{"compound": "Al3Ag2CuS6", "space_group": "C2, monoclinic", "method": "HSE06", "remark": "doubtful: it includes the strain energy of another functional's geometry", "enthalpy of mixing ΔH_mix from the P-4m2 end members CuAlS2 and AgAlS2 [meV/atom]": 13.79}
{"compound": "Al3AgCu2S6", "space_group": "C2, monoclinic", "method": "LDA", "remark": "doubtful: it includes the strain energy of another functional's geometry", "enthalpy of mixing ΔH_mix from the P-4m2 end members CuAlS2 and AgAlS2 [meV/atom]": 6.353}